cleavage of the Si–H bond in the Si(OSiH3)2(SiH3)–H cluster model of native silicon oxide by HF2⁻ in aqueous solution, 1 M etchant, 3 more waters treated explicitly, associative channel by r²SCAN-D4/SMD//B3LYP-D4 (remark: this method missed its lab check) → Δ‡G at 25 °C (greatest increase from the reactants or any preceding local minimum) 48.9 kJ/mol, log₁₀(k_TST/s⁻¹) per bond (25 °C, [etchant] = 1 M) 4.2
the aqueous cleavage of the Si-F bond of Si(OH)3-F by OH⁻, 1 further explicit water, etchant at 1 mol/L, associative path by PBE0-D3(BJ)/SMD//B3LYP-D4 (remark: this method missed its lab check; with so few waters the barrier may be far off) → Δ‡G at 25 °C (greatest increase from the reactants or any preceding local minimum) 48.4 kJ/mol, log₁₀(k_TST/s⁻¹) per bond (25 °C, [etchant] = 1 M) 4.3